Computed values

Q: What does r2SCAN+rVV10 give for tetragonal barium mercury zinc telluride (BaHg₂ZnTe₄) (I4̄2m)?
A: The formation energy is -0.7 eV atom⁻¹.